{"compound": "NaLaTi2O6", "space_group": "I-42m", "system": "-2.25% uniaxial strain along [001], other dimensions held", "method": "DFT-PBE", "calculated band gap [eV]": 2.0}